Computed values

We ran RPBE//rev-vdW-DF2 on the reaction CCHCHCHC* → CHCHCHC* + C* on Si-terminated hexagonal MoSi2(10-11) (remark: the saddle has no imaginary mode on a rigid slab; the surface itself rearranges; the barrier may be too low, as DFT didn't follow the whole path) and found that its barrier height from the adsorbed reactant to the transition state is 2.10 eV.
When N on O's site in amorphous In-Ga oxide (In:Ga = 2:1) (at an O site originally bonded to Ga at 1.90 Å, In at 2.03 Å, In at 2.18 Å) is calculated with DFT-HSE06 (remark: a learned potential made the glass; not checked against measurements, and a related check on crystals missed; one site in one model), the O vacancy filling energy relative to ½N2 (q = 0 empty, q = -1 filled, EF at the CBM, negative if exothermic) is 1.57 eV and the O vacancy filling energy relative to ½N2 (q = +2 empty, q = -1 filled, EF at the CBM, negative if exothermic) is 1.96 eV.
When an O atom (neighbours Ga at 1.85 Å (which has 4 O), Zn at 1.87 Å (4 O), Zn at 1.94 Å (4 O); 2.51 Å from the defect) at interstitial H (charge 0; as H on metal; nearest metals Zn at 1.8 Å, Zn at 1.9 Å, Zn at 3.0 Å, Ga at 3.2 Å and Zn at 3.3 Å) in amorphous Ga-Zn mixed oxide with a molar Ga-to-Zn ratio of 1:1 is calculated with DFT-r2SCAN (remark: a learned potential made the glass; the structure isn't a minimum in HSE06; this form is never the stable one in HSE06), the isotropic ¹⁷O hyperfine constant a_iso is -28.3 MHz, the ¹⁷O hyperfine principal value (smallest in magnitude) is -8.3 MHz, the principal value of A(¹⁷O) with the second-largest magnitude is -8.6 MHz and the ¹⁷O hyperfine coupling Azz (largest-magnitude principal value) is -67.9 MHz.
When gaseous CFCl3 is calculated with PBE0-D3(BJ), the dipole moment μ is 0.39 D, the highest occupied molecular orbital (HOMO) energy is -9.14 eV, the calculated H-L gap is 7.77 eV, the E_ZPE is 29.8 kJ mol⁻¹, the standard molar entropy S°_m(298 K) is 310 J/(mol K) and the ω of the strongest IR band (harmonic) is 841 cm-1.